orthorhombic HfMoPt$_{4}$ (Pmmm) / r²SCAN / ΔE$_{f}$ -0.71 eV/atom
hexagonal NaNbS$_{2}$ (P6$_{3}$/mmc) / HSE06@PBE / calculated lowest direct band-gap energy E$_{dir}$ 1.875 eV